Simulation summary

## Ta2O5 (tantalum(V) oxide) [Pmm2], -3% biaxial strain in the (001) plane, other dimensions held
PBE results
conduction-band effective mass: 0.58 m0

## BiLiO6Ti2 [P4/mmm]
mBJ results
remark: doubtful
conduction-band effective mass: 0.92 m0

## HfO8Zr3 [I-42m], +0.75% biaxial strain in the (110) plane
PBEsol results
conduction-band effective mass: 0.80 m0

## B1 rubidium bromide, -1.5% biaxial strain in the (110) plane
LDA results
conduction-band effective mass: 0.33 m0